Calculated properties

low-density non-crystalline InGaZnO4 (mass density 5.24 g/cm³), In atom (neighbours O at 2.07, 2.11, 2.22, 2.22 and 2.29 Å; nearest metal Ga at 2.79 Å; 5.17 Å from the defect) at an O vacancy (charge +1; the missing O was bonded to 1 In, 1 Ga and 1 Zn; nearest metals Ga at 1.6 Å, Zn at 2.4 Å, In at 3.3 Å, Zn at 3.3 Å and Zn at 3.4 Å)
functional: HSE06 on r2SCAN geometries
remark: a learned potential made the glass; this form is never the stable one in HSE06
s-projected atomic spin population (PAW sphere): 0.002 electrons
p-projected spin density integrated over the atomic PAW sphere: 0.001 electrons
n_d↑ − n_d↓ in the atom's PAW sphere: 0.000 electrons